Crystal & Case & Functional & Q$_{Bader}$(Lu), mean [e] & Q$_{Bader}$(Hf), mean [e] & Q$_{Bader}$(O), mean [e] \\
\hline
polar orthorhombic (Pca21) HfO2 with Lu on 6.25% of the cation sites and compensating vacancies on 1.56% of the O sites & clamped to the polar phase's (001) plane at -2% biaxial strain, in its own lowest orientation, one quasi-random Hf30Lu2O63 cell & r2SCAN+rVV10 & 2.20 & 2.73 & -1.37 \\